Simulation summary

| Formula | Symmetry | Case | Theory | Remark | Result |
|---|---|---|---|---|---|
| Sn3GeTe4 | Cm | As substituting for Te (site 2 of 3), under +1.2% of biaxial strain in the (10-10) plane ({211} on the underlying cubic axes), 6.25% As | PBEsol | - | lattice parameter a 8.738 angstrom; lattice constant b 8.865 angstrom; lattice parameter c 6.220 angstrom; average distance from the impurity site to the 6 nearest atoms 2.947 angstrom; relative change in mean atomic volume -1.020 % |
| zinc-blende InSb | F-43m | Fe substituting for In, 1 in 16 | PBEsol+U | doubtful: the moment doesn't fit the electron count, so bands are partly filled on this k-mesh | total spin moment ms of the cell 4.735 μ_B; maximum local spin moment 3.716 μ_B |
| TiHfZrNbO8 | #47 | - | PBEsol | - | density 6.287 g/cm3; avg. NN distance rNN 2.025 angstrom; lattice parameter a 3.126 angstrom; lattice constant b 6.728 angstrom; lattice parameter c 6.761 angstrom; average distance from Hf to its 6 nearest neighbors 2.073 angstrom |
| BiSbTe3 | #10 | 2D slab, 2-layer | PBE+D3(BJ) | - | electron affinity (EA) 4.35 eV |
| CaGe2 | P63mc | (11-20) surface, 8.0 Å film | PBE+D3(BJ) | doubtful: it includes the strain energy of another functional's geometry | surface energy per unit area 1.07 J/m^2 |
| SrAgSF | #129 | - | HSE06@PBE | - | calculated E_gap 2.31 eV |
| ZrAl3 | C2/m | Ga substituting for Al (site 3 of 3), 1 in 24 | r2SCAN | - | density of states N(E) averaged over approximately EF ± 0.4 eV 0.240 states/eV per atom |
| SrCu2O3 | Pmmn | (100) surface, 9.9 Å film | PBE+D3(BJ) | doubtful: it includes the strain energy of another functional's geometry | surface energy per unit area 1.10 J/m^2 |